DFT results

With DD-RSH-CAM, we obtain for Mn on Sb's site in BiSbTe3 (space group P2/m) (an ordered alloy) (remark: this charge state isn't settled) a minimum Mn–Te interatomic distance in charge state -1 of 2.96 Å and a displacement of Mn from the lattice site in charge state -1 of 0.08 Å.